Calculated properties

Q: What does rev-vdW-DF2 give for an ordered monolayer of the alcohol C18H38O (R-OH → RO* + H*, R = octadecyl, H* on a surface anion) on clean (001) surface of monoclinic HfO2 (grafting density 2.53 molecules/nm², 2 per simulation cell) (remark: this kind of calculation missed its lab check; such changes were mostly too negative)?
A: The ΔWF upon coating (vacuum-level offset, band bending not included) is -1.14 eV.

Task: estimate the BEEF-vdW on rev-vdW-DF2 geometries result for an ordered monolayer of the phosphonic acid C18H39O3P (R-PO(OH)2 → RPO3H* + ½ H2, R = octadecyl) on unmodified copper (111) (grafting density 5.21 molecules/nm², 2 per simulation cell) (remark: this kind of calculation missed its lab check; such changes were mostly too negative).
Answer: Φ_coated − Φ_uncoated -0.89 eV

Q: What does BEEF-vdW on rev-vdW-DF2 geometries give for an ordered monolayer of the alcohol C8H18O (R-OH → RO* + H*, R = octyl, H* on a surface anion) on bare α-Al2O3(0001) (2.56 molecules per nm², 1 per cell) (remark: this kind of calculation missed its lab check; such changes were mostly too negative)?
A: The ΔWF upon coating (vacuum-level offset, band bending not included) is 1.12 eV.

Q: What does r2SCAN+rVV10 on rev-vdW-DF2 geometries give for an ordered monolayer of the alcohol C12H26O (R-OH → RO* + ½ H2, R = dodecyl) on unmodified tungsten (110) (grafting density 4.72 molecules/nm², 1 per simulation cell) (remark: this kind of calculation missed its lab check; such changes were mostly too negative)?
A: The Φ_coated − Φ_uncoated is -2.49 eV.

Task: estimate the rev-vdW-DF2 result for an ordered monolayer of the phosphonic acid C6H7O3P (R-PO(OH)2 → RPO3H* + ½ H2, R = phenyl) on unmodified molybdenum (110) (grafting density 4.09 molecules/nm², 2 per simulation cell) (remark: this kind of calculation missed its lab check; such changes were mostly too negative).
Answer: Φ_coated − Φ_uncoated -2.67 eV

Task: estimate the r2SCAN+rVV10 on rev-vdW-DF2 geometries result for an ordered monolayer of the sulfonic acid C4H10O3S (R-SO3H → RSO3* + H*, R = butyl, H* on a surface anion) on adsorbate-free anatase TiO2(101) (grafting density 3.45 molecules/nm², 2 per simulation cell) (remark: this kind of calculation missed its lab check; such changes were mostly too negative).
Answer: ΔWF upon coating (vacuum-level offset, band bending not included) -0.95 eV